A complex of a Mn substitutional on Ga and a F substitutional on N in alpha-GaN (charge +1, Cs symmetry) was studied in RPBE at r²SCAN's lattice, where its mean distance from F to 3 Ga neighbours (for the defect's F) equals 2.154 Å.